Q³ α-cristobalite SiO2(101) surface (4.9 SiOH nm⁻²), band of the Si-O stretch of OH bonded to Si (mixed with the bend of OH bonded to Si; motion of the slab's own bonds; 5 modes per cell) at the reacting site before the step O-H* + Hf(NEtMe)4 → O-Hf(NEtMe)3* + HNEtMe, lateral cell size 1.6 nm²; rev-vdW-DF2; average length of the stretching bonds 1.644 Å